When MnNbF6 [P-1] is calculated with r2SCAN+U shifted to the HSE06 gap, the long-wavelength refractive index is 1.53, the ε_inf is 2.34, the refractive index at 589 nm is 1.55, the Δn(λ → ∞) is 0.018, the birefringence (λ = 589 nm) is 0.020 and the direct absorption edge (α = 1 μm⁻¹) is 2.42 eV.